Computed values

With DFT-r2SCAN, we obtain for Zr substituting for Hf (8-fold site) in Hf5In3 [P63/mcm] (1 in 20) a unit-cell parameter a of 8.411 angstrom, a c-axis length of 5.783 angstrom, an average distance from the dopant site to its 8 nearest neighbors of 2.946 angstrom and a volume change per atom of 0.199 %. Calculations on the (10-10) hexagonal Mg<sub>3</sub>CuAl<sub>3</sub>Ge<sub>2</sub> surface [P-62m] (film thickness 17.4 Å) with AM05 (remark: doubtful: it includes the strain energy of another functional's geometry) yield a specific surface energy of 0.91 J/m^2. With N12, we obtain for a (11-20)-oriented film of RhPd (roughly 10 Å in thickness, outermost Pd sites occupied by Au) a computed band-gap energy of 0.00 eV. With HISS, we obtain for the (11-20) rhombohedral InNiO<sub>3</sub> surface [R3c] (film thickness 7.8 Å) a net magnetic moment μ of 0.20 Bohr magnetons per atom. With DFT-r2SCAN, we obtain for monoclinic AlNb<sub>2</sub>C [Cm] a volume per atom of 14.6 Å³/atom. Calculations on substitutional Au on the Li site in cubic Li<sub>3</sub>SrTa<sub>4</sub>O<sub>12</sub> [Im-3] (1 out of 6) with WC yield an electronic density of states near the Fermi level (within about 0.4 eV) of 0.141 states/eV per atom. Calculations on substitutional Li on the Pd site (site 2 of 3) in tetragonal La<sub>2</sub>Pd<sub>4</sub>AgSi<sub>3</sub> [P-4m2] (1 out of 16) with DFT-PBEsol yield an electronic density of states near the Fermi level (within about 0.4 eV) of 0.578 states/eV per atom. Calculations on substitutional Sr on the Mg site in cubic CaMgRuH<sub>6</sub> [F-43m] (1 out of 8) with DD-RSH-CAM yield a computed largest gap near E<sub>F</sub> of 5.091 eV and a computed ε(lowest unoccupied) − ε(highest occupied) of 5.091 eV. With DFT-r2SCAN, we obtain for hexagonal columbium carbide [P-6m2] an electronic density of states near the Fermi level (within about 0.4 eV) of 0.718 states/eV per atom, a Voigt–Reuss–Hill shear modulus of 95.42 GPa, an isotropic Young's modulus in the Voigt–Reuss–Hill (VRH) scheme of 257.0 GPa, a c<sub>11</sub> of 475.3 GPa, a c<sub>12</sub> of 168.6 GPa and a c<sub>13</sub> of 134.5 GPa. As measured, NbC (Fm-3m) has a Young's modulus of 580 GPa. As measured, NbC (cubic, Fm-3m) has a shear modulus of 200 GPa (293 K). Calculations on the (110) tetragonal Ir<sub>4</sub>Rh<sub>4</sub>Ni surface [I4/mmm] (film thickness 11.3 Å) with DFT-HSE06 (remark: doubtful: it includes the strain energy of another functional's geometry) yield a specific surface energy of 2.77 J/m^2. Calculations on RbSnCl2I [P-1] with DFT-HSE06 yield a computed band-gap energy of 2.65 eV. Calculations on the (0001) trigonal Sr<sub>2</sub>PtSn<sub>6</sub> surface [P-3m1] (film thickness 6.0 Å) with DFT-HSE06 (remark: doubtful: it includes the strain energy of another functional's geometry) yield a specific surface energy of 0.60 J/m^2. With PET-OMat-S (machine-learned potential), we obtain for the (010) orthorhombic Y<sub>2</sub>IrNi surface [Amm2] (film thickness 7.7 Å) a specific surface energy of 1.17 J/m^2. With rVV10, we obtain for trigonal FeNiTe [P-3m1] (remark: doubtful: differences from other cells or methods may come from unequal k-meshes, smearings or other settings) a net magnetic moment μ of 0.89 Bohr magnetons per atom. Calculations on monoclinic AgPtAu<sub>2</sub>Al<sub>4</sub> [P2<sub>1</sub>] with AM05 yield an electronic density of states near the Fermi level (within about 0.4 eV) of 0.186 states/eV per atom. Calculations on substitutional Mo on the Cr site (site 2 of 2) in hexagonal Cr<sub>4</sub>AuGeC<sub>2</sub> [P-6m2] (1 out of 16) with DFT-PBEsol yield an energy of substitution of 0.11 eV.